DFT results

1. Mg8Ge7CAs12P4 in P1: r2SCANh net magnetic moment μ 0.0 μ_B/atom
2. In2O(PO4) in P-1: derived from HSE06, and from the study of doping limits (r2SCAN, against HSE06's band edges) separation of the n-type and p-type Fermi-level pinning energies 2.34 eV
3. MgIn2SnAs4 in I-42m: r2SCAN+rVV10 contribution of {001} to the surface area of the equilibrium crystal shape (ECS) 0.9 %
4. CoW7(P2O7)8 in P-1: r2SCAN+U calculated band gap Eg 1.2 eV